DFT results

crystal & symmetry & system & functional & remark & result \\
\hline
(010) Ho$_{2}$Ni$_{2}$Pb surface & Cmmm & half a plane of Pb termination above Ho & r²SCAN & - & average surface stress (f$_{xx}$ + f$_{yy}$)/2 (positive in tension) 1.1 N/m \\
Hf$_{2}$ZrPt$_{4}$Sb$_{4}$ & I-42m & tellurium on the antimony site, 4c position, (x, y, z) = (0, 0.5, 0), growth chemical potentials minimizing the defect's E$_{form}$ & r²SCAN with HSE06 band edges & further charges may be stable & defect formation energy with E$_{F}$ halfway between the VBM and CBM 0.63 eV \\
MgSiAsP & I2$_{1}$2$_{1}$2$_{1}$ & aluminum on the magnesium site, at the chemical potential limit most favorable to the defect & r²SCAN with HSE06 band edges & - & formation energy at the VBM for charge state +1 -0.61 eV; formation energy at the VBM for charge state 0 1.23 eV \\
double perovskite Sr$_{2}$SmSbO$_{6}$ & - & oxygen-site vacancy, 4e site (0.18, 0.03, 0.27) & r²SCAN with HSE06 band edges & further charges may be stable & full width at half maximum of the emission band at 300 K for electron capture at charge +2 0.71 eV \\
(101) SrCu$_{2}$O$_{3}$ surface & Cmmm & SrCu$_{2}$O$_{3}$ termination above SrCu$_{2}$O$_{3}$, from the bulk band edges & HSE & - & conduction band minimum below the vacuum level 1.8 eV \\
CdZnSe$_{2}$ & P-4m2 & fluorine on the selenium site & HSE & - & (+/-) charge transition level above the VBM 1.62 eV; (+/-) charge transition level below the CBM 0.22 eV \\
(11-2) C$_{7}$H$_{7}$LaN$_{2}$O$_{8}$ surface & P-1 & H (out of H$_{2}$O$_{2}$) termination above HO (out of H$_{2}$O), H (out of H$_{2}$O), H, HO$_{2}$ (out of H$_{2}$O$_{2}$) and H, from the bulk band edges & r²SCAN+rVV10 & - & conduction band minimum below the vacuum level 3.6 eV \\
Y$_{4}$GeO$_{8}$ & Pnma & germanium interstitial, at the chemical potential limit most favorable to the defect & r²SCAN with HSE06 band edges & further charges may be stable & defect formation energy with E$_{F}$ halfway between the VBM and CBM 3.35 eV \\
lanthanum oxysulphate (La$_{2}$O$_{2}$(SO$_{4}$)) & C2/c & nitrogen on the oxygen site, Wyck. 8f, x/a = 0.09, y/b = 0.37, z/c = 0.79 & HSE & - & (3+/2+) charge transition level above the VBM 1.21 eV; (3+/2+) charge transition level below the CBM 5.58 eV; (0/-) charge transition level above the VBM 1.88 eV; (0/-) charge transition level below the CBM 4.91 eV \\
(100) MgHf$_{2}$O$_{5}$ surface & Cmcm & MgHf$_{2}$O$_{5}$ termination above MgHf$_{2}$O$_{5}$, from the bulk band edges & r²SCAN & - & conduction band minimum below the vacuum level 1.1 eV \\
tetragonal SrZnBi2 (103) & I4/mmm & outermost layer a half-occupied layer of Bi, subsurface Sr & r²SCAN+rVV10 & - & outward shift δz of outer Bi atoms with respect to mid-slab 0.08 Å \\
alpha-quartz SiO2 & P3221 & Al on Si's site & HSE & further charges may be stable & zero-phonon line energy E$_{ZPL}$ for capture of an electron by the defect with charge 0 6.45 eV; E$_{rel}$ (e⁻ capture at q = 0) 1.31 eV; average phonon energy ⟨ħω⟩ for electron trapping at a defect of charge 0 93 meV; lower bound on the HR factor for electron capture at charge 0 14.2; classical electron capture barrier ΔE$_{b}$ (initial charge 0) 5.01 eV; vertical emission energy for radiative electron capture by the 0 state 5.13 eV \\
Cu$_{2}$InBSe$_{4}$ & I-4 & nitrogen on the selenium site & r²SCAN with HSE06 band edges & - & (0/-) charge transition level above the VBM 0.09 eV; (0/-) charge transition level below the CBM 1.63 eV \\
LaSb$_{5}$O$_{12}$ & R-3m & chlorine on the oxygen site, lattice site 18h, frac. coords 0.13 0.87 0.72, in the growth limit where the defect forms most readily & r²SCAN with HSE06 band edges & - & defect formation energy with E$_{F}$ halfway between the VBM and CBM 1.64 eV \\
Ho2O2S & P-3m1 & (10-10) surface, ending in half a plane of S over HoO, from the bulk band edges & HSE & 4f levels left out & conduction band minimum below the vacuum level 2.6 eV \\
CaFeGaO4 & Cmcm & (110) surface, ending in half a plane of Ca over 2 O, from the bulk band edges & HSE & - & ionisation energy 5.0 eV \\
A-type lanthanum sesquioxide & - & titanium on the lanthanum site & DD-RSH-CAM & - & spectral width of the emission at T = 300 K (h⁺ capture, initial q = 0) 0.85 eV \\
LaPd2SbP & P4/nmm & (001) surface, ending in half a plane of La over Sb & r²SCAN & - & work function φ 2.8 eV \\
CsRb2SiF7 & P4/mbm & (210) surface, ending in Rb over CsF (out of CsSiF), F, 2 F, Si (out of CsSiF) and 2 F, from the bulk band edges & HSE & - & ionisation energy 6.9 eV \\
Ag2InGaO4 & P-3m1 & Ag vacancy & r²SCAN with HSE06 band edges & - & (0/-) charge transition level above the VBM 0.11 eV; (0/-) charge transition level below the CBM 1.64 eV \\
(100) Mn$_{4}$As$_{3}$ surface & C2/m & Mn termination above As & r²SCAN & - & average surface formation energy 1.11 J m⁻²; average tensile surface stress (τ$_{11}$ + τ$_{22}$)/2 -0.4 N/m \\
Bi$_{2}$In$_{4}$S$_{9}$ & P-3c1 & sulfur on the indium site, 4d site at (1/3, 2/3, 0.02), at the chemical potential limit minimizing the defect formation energy & r²SCAN with HSE06 band edges & further charges may be stable & defect formation energy with E$_{F}$ halfway between the VBM and CBM 1.52 eV \\
(011) SrMgCo$_{2}$F$_{8}$ surface & P2/m & half a plane of MgF$_{2}$ termination above F, from the bulk band edges & r²SCAN+U & - & ionisation energy 6.8 eV \\
Be2Ge2AsP3 & C2 & O on As's site & r²SCAN with HSE06 band edges & further charges may be stable & N$_{unpaired}$ (q = +1) 0.00; N$_{unpaired}$ (q = 0) 1; N$_{unpaired}$ (q = -1) 0.00 \\
CuAu-I ordered InGaAs$_{2}$ & P-4m2 & vacancy–zinc defect pair ($\mathrm{V_{In}}$–$\mathrm{Zn_{Ga}}$), long-range-ordered alloy & HSE & Zn_Ga–v_In(0) can rearrange into a lower defect; the host may rearrange around Zn_Ga–v_In(0); the host may rearrange around Zn_Ga–v_In(-2); at or just beyond a band edge in HSE06 & (0/2-) charge transition level above the VBM 0.63 eV; (0/2-) charge transition level below the CBM 0.00 eV \\
ZnGaAsS & R3m & sulfur on the arsenic site, at the chemical potential limit most favorable to the defect & r²SCAN with HSE06 band edges & - & formation energy at the VBM for charge state +1 -0.48 eV; formation energy at the VBM for charge state 0 1.42 eV; formation energy at the VBM for charge state -1 3.53 eV \\
(100) CaCo$_{3}$(P$_{2}$O$_{7}$)$_{2}$ surface & P2$_{1}$/c & O (out of PO) termination above half a plane of Ca, P (out of PO) and O, from the bulk band edges & HSE & - & ionisation energy 7.8 eV \\
Sr$_{2}$ZnPdO$_{5}$ & Cmc2$_{1}$ & zinc-site vacancy & HSE & - & (-/2-) charge transition level above the VBM 1.75 eV; (-/2-) charge transition level below the CBM 0.17 eV \\
(001) YTiRuSi$_{2}$ surface & I-4m2 & half a plane of Si termination above TiRu & r²SCAN & - & work function φ 4.6 eV \\
YPS (Y$_{2}$Si$_{2}$O$_{7}$) & P2$_{1}$/m & (001) slab, half a plane of Y termination above O and 2 O & r²SCAN & - & specific surface energy 1.6 J m⁻² \\
(310) hollandite-type AgMn$_{4}$O$_{8}$ surface & - & O termination above 2 O & r²SCAN & - & m$_{loc}$ of the uppermost Mn sites 2.39 μ_B \\
(112) UIrGa$_{5}$ surface & P4/mmm & 2 Ga termination above UIrGa & r²SCAN & - & specific surface energy 1.4 J m⁻² \\